DFT results

Task: estimate the DFT (r2SCAN) result for Mg<sub>2</sub>Rh<sub>6</sub>C (Fm-3m).
Answer: colour CIELAB (L*) 81, colour CIELAB (a*) 5, colour CIELAB (b*) 4 and colour CIELAB (C*) 6

Task: estimate the DFT (r2SCAN) result for Nb<sub>2</sub>NiIr<sub>5</sub> (Amm2).
Answer: colour CIELAB (L*) 80, colour CIELAB (a*) 0.00, colour CIELAB (b*) -3 and colour CIELAB (C*) 3

Q: What does DFT (r2SCAN) give for LaYRh2In4 (Amm2)?
A: The colour CIELAB (L*) is 75, the colour CIELAB (a*) is 3, the colour CIELAB (b*) is -3 and the colour CIELAB (C*) is 4.

Q: What does r2SCAN+rVV10 give for BaCuSb<sub>3</sub> (Cmcm)?
A: The colour CIELAB (L*) is 79, the colour CIELAB (a*) is 1, the colour CIELAB (b*) is 3 and the colour CIELAB (C*) is 3.

Task: estimate the DFT (r2SCAN) result for RhCu<sub>5</sub>Zn<sub>6</sub> (Cmmm).
Answer: colour CIELAB (L*) 84, colour CIELAB (a*) 4, colour CIELAB (b*) 13 and colour CIELAB (C*) 14

Q: What does DFT (r2SCAN) give for LaCoAl4 (Pmma)?
A: The colour CIELAB (L*) is 80, the colour CIELAB (a*) is -1, the colour CIELAB (b*) is 3 and the colour CIELAB (C*) is 3.

Task: estimate the DFT (r2SCAN) result for IrZn<sub>2</sub>Si (P6<sub>3</sub>/mmc).
Answer: colour CIELAB (L*) 71, colour CIELAB (a*) 0.00, colour CIELAB (b*) 1 and colour CIELAB (C*) 1

Task: estimate the DFT (r2SCAN) result for La<sub>2</sub>Ni<sub>3</sub>IrSi<sub>4</sub> (P4mm).
Answer: colour CIELAB (L*) 74, colour CIELAB (a*) -1, colour CIELAB (b*) 8 and colour CIELAB (C*) 8

Q: What does DFT (r2SCAN) give for Au<sub>9</sub>Sn (C2/m)?
A: The colour CIELAB (L*) is 86, the colour CIELAB (a*) is 7, the colour CIELAB (b*) is 11 and the colour CIELAB (C*) is 13.

Q: What does DFT (r2SCAN) give for Sc<sub>3</sub>GaO (P6<sub>3</sub>/mmc)?
A: The colour CIELAB (L*) is 71, the colour CIELAB (a*) is 1, the colour CIELAB (b*) is 1 and the colour CIELAB (C*) is 1.

Task: estimate the DFT (r2SCAN) result for Au6SnSb (I4/mmm).
Answer: colour CIELAB (L*) 86, colour CIELAB (a*) -1, colour CIELAB (b*) 1 and colour CIELAB (C*) 2

Q: What does DFT (r2SCAN) give for L10 AgAu (P4/mmm)?
A: The colour CIELAB (L*) is 94, the colour CIELAB (a*) is -6, the colour CIELAB (b*) is 38 and the colour CIELAB (C*) is 39.

Task: estimate the DFT (r2SCAN) result for cubic InNi4Tm (F-43m).
Answer: colour CIELAB (L*) 76, colour CIELAB (a*) 4, colour CIELAB (b*) 4 and colour CIELAB (C*) 6

Task: estimate the DFT (r2SCAN) result for HfZrRh4Zn2 (P4/mmm).
Answer: colour CIELAB (L*) 70, colour CIELAB (a*) 20, colour CIELAB (b*) -6 and colour CIELAB (C*) 20

Q: What does DFT (r2SCAN) give for TiVMoMn (F-43m)?
A: The colour CIELAB (L*) is 78, the colour CIELAB (a*) is 3, the colour CIELAB (b*) is -1 and the colour CIELAB (C*) is 3.

Task: estimate the DFT (r2SCAN) result for Ti<sub>4</sub>AlAsN<sub>2</sub> (P-6m2).
Answer: colour CIELAB (L*) 78, colour CIELAB (a*) -2, colour CIELAB (b*) 1 and colour CIELAB (C*) 2

Q: What does DFT (r2SCAN) give for CaInSn (P21/c)?
A: The colour CIELAB (L*) is 83, the colour CIELAB (a*) is -2, the colour CIELAB (b*) is -2 and the colour CIELAB (C*) is 2.

Task: estimate the DFT (r2SCAN) result for CsMg<sub>4</sub>Pb<sub>2</sub> (R-3m).
Answer: colour CIELAB (L*) 81, colour CIELAB (a*) -3, colour CIELAB (b*) -3 and colour CIELAB (C*) 4

Q: What does DFT (r2SCAN) give for LaRh<sub>5</sub>SbP<sub>2</sub> (P4/mmm)?
A: The colour CIELAB (L*) is 75, the colour CIELAB (a*) is 0.00, the colour CIELAB (b*) is 1 and the colour CIELAB (C*) is 1.

Task: estimate the DFT (r2SCAN) result for La<sub>2</sub>ScAg<sub>3</sub> (P4/mmm).
Answer: colour CIELAB (L*) 75, colour CIELAB (a*) 3, colour CIELAB (b*) -1 and colour CIELAB (C*) 3

Q: What does r2SCAN+rVV10 give for CaCu (R-3m)?
A: The colour CIELAB (L*) is 87, the colour CIELAB (a*) is -1, the colour CIELAB (b*) is 20 and the colour CIELAB (C*) is 20.

Q: What does r2SCAN+U give for 2H-AgNiO<sub>2</sub> (P6<sub>3</sub>/mmc)?
A: The colour CIELAB (L*) is 52, the colour CIELAB (a*) is 8, the colour CIELAB (b*) is 8 and the colour CIELAB (C*) is 11.

Task: estimate the r2SCAN+rVV10 result for Ba5La3Se8 (R-3m).
Answer: colour CIELAB (L*) 33, colour CIELAB (a*) 2, colour CIELAB (b*) -18 and colour CIELAB (C*) 18

Q: What does DFT (r2SCAN) give for VW (P4/nmm)?
A: The colour CIELAB (L*) is 79, the colour CIELAB (a*) is 1, the colour CIELAB (b*) is 1 and the colour CIELAB (C*) is 1.